Calculated properties

Crystal	Symmetry	System	Method	Remark	Result
tetragonal V-Pt compound V8Pt	I4/mmm	-	r²SCAN	-	density of electronic states g(E) within roughly 0.2 eV on either side of the Fermi level 0.997 states/eV per atom
Ru2AlP	P4/mmm	-	HISS	-	density of electronic states g(E) within roughly 0.2 eV on either side of the Fermi level 0.122 states/eV per atom
orthorhombic WVSiGe	Pmm2	-	LDA	-	density of electronic states g(E) within roughly 0.2 eV on either side of the Fermi level 0.658 states/eV per atom
hexagonal Zr-Zn-In compound ZrZnIn	P63/mmc	-	PBEsol	-	density of electronic states g(E) within roughly 0.2 eV on either side of the Fermi level 0.832 states/eV per atom; ħω_p (directional average) 3.607 eV; unscreened plasma frequency along c 4.106 eV; ⟨ρλ⟩ (orientational average) 14.38 10⁻¹⁶ Ω m²; ρ_0λ within the basal plane 16.33 10⁻¹⁶ Ω m²; ρλ along the c-axis 11.61 10⁻¹⁶ Ω m²
TaWMo2As4	Pmm2	on the lattice of TaWMo2P4	AM05	-	density of electronic states g(E) within roughly 0.2 eV on either side of the Fermi level 0.453 states/eV per atom
monoclinic La-Ag-Zn compound La2Ag3Zn	Cm	-	PBEsol	-	density of electronic states g(E) within roughly 0.2 eV on either side of the Fermi level 0.797 states/eV per atom; Hill shear modulus 20.89 GPa; Hill Young's modulus E_H 56.89 GPa; ħω_p (directional average) 3.637 eV; ⟨ρλ⟩ (orientational average) 15.61 10⁻¹⁶ Ω m²; Poisson's ratio from the Hill-averaged bulk and shear moduli 0.362
hexagonal ZrO	-	-	LDA (VWN)	-	density of electronic states g(E) within roughly 0.2 eV on either side of the Fermi level 0.058 states/eV per atom
AuCuSb	F-43m	on the lattice of AuSnSb	PBEsol	-	density of electronic states g(E) within roughly 0.2 eV on either side of the Fermi level 0.429 states/eV per atom; average band velocity magnitude at E_F 7.778 10⁵ m/s
Ca2ZnSnN	P4/mmm	on the lattice of Ca2MgSnN	TM	-	density of electronic states g(E) within roughly 0.2 eV on either side of the Fermi level 0.547 states/eV per atom
PbGe2	I41/amd	on the lattice of SnGe2	vdW-DF-C09	-	density of electronic states g(E) within roughly 0.2 eV on either side of the Fermi level 0.136 states/eV per atom
TiZrGe	I4/mmm	on the lattice of TiVGe	r²SCAN-L	-	density of electronic states g(E) within roughly 0.2 eV on either side of the Fermi level 0.467 states/eV per atom
B1 CrC	-	(110) in-plane biaxial strain of -0.8%	SOGGA	-	density of electronic states g(E) within roughly 0.2 eV on either side of the Fermi level 1.024 states/eV per atom; average band velocity magnitude at E_F 3.177 10⁵ m/s; spin polarization around the Fermi energy 17.87 %; maximum local spin moment 0.265 μB; strain-induced change in total energy 2.134 meV per atom; average of the two in-plane principal stresses (tension taken as positive) -4.832 GPa
hexagonal Hf-Ag-Zn compound HfAgZn	P-6m2	-	r²SCAN-L	-	density of electronic states g(E) within roughly 0.2 eV on either side of the Fermi level 0.584 states/eV per atom; average band velocity magnitude at E_F 4.735 10⁵ m/s
orthorhombic Y-Ag-Sn compound Y2AgSn	Amm2	-	WC	-	density of electronic states g(E) within roughly 0.2 eV on either side of the Fermi level 0.776 states/eV per atom; average band velocity magnitude at E_F 2.730 10⁵ m/s
trigonal Ni-Ag-Ga compound Ni2AgGa2	P-3m1	-	PBEsol+SOC	-	density of electronic states g(E) within roughly 0.2 eV on either side of the Fermi level 0.470 states/eV per atom
hexagonal Ca-Pt-Cu compound CaPtCu4	P-6m2	-	LDA	-	density of electronic states g(E) within roughly 0.2 eV on either side of the Fermi level 0.298 states/eV per atom
tetragonal Y-Pd-Cu-Ga compound YPd4CuGa2	P4/mmm	-	r²SCAN	-	density of electronic states g(E) within roughly 0.2 eV on either side of the Fermi level 0.497 states/eV per atom
tetragonal Y-Ti-Mn compound YTi2Mn3	P4/mmm	at the lattice parameters of YTi2Ru3	PBEsol	doubtful	density of electronic states g(E) within roughly 0.2 eV on either side of the Fermi level 1.049 states/eV per atom; spin polarization around the Fermi energy -45.93 %; maximum local spin moment 1.956 μB
tetragonal Mg-Ag-Zn compound MgAgZn	I4mm	-	r²SCAN	-	density of electronic states g(E) within roughly 0.2 eV on either side of the Fermi level 0.238 states/eV per atom; average band velocity magnitude at E_F 12.04 10⁵ m/s; ħω_p (directional average) 7.779 eV; free-carrier plasma energy in the ab plane 8.236 eV; unscreened plasma frequency along c 6.772 eV; ⟨ρλ⟩ (orientational average) 10.16 10⁻¹⁶ Ω m²
tetragonal LuIrSi3 (lutetium iridium silicide)	I4mm	-	PBEsol+U	-	density of electronic states g(E) within roughly 0.2 eV on either side of the Fermi level 0.265 states/eV per atom
TiPd2Sn	P4/mmm	-	TM	-	density of electronic states g(E) within roughly 0.2 eV on either side of the Fermi level 0.343 states/eV per atom; average band velocity magnitude at E_F 5.227 10⁵ m/s
BaHgZn2Ga	Imm2	at 2 GPa	HISS+SOC	-	density of electronic states g(E) within roughly 0.2 eV on either side of the Fermi level 0.416 states/eV per atom
T′-La2CuO4	I4/mmm	(110) in-plane biaxial strain of +2%	PBEsol	-	density of electronic states g(E) within roughly 0.2 eV on either side of the Fermi level 0.122 states/eV per atom; strain-induced change in total energy 9.605 meV per atom; average of the two in-plane principal stresses (tension taken as positive) 5.352 GPa
Y3Hg2Ga	P4/mmm	-	rev-vdW-DF2	-	density of electronic states g(E) within roughly 0.2 eV on either side of the Fermi level 0.938 states/eV per atom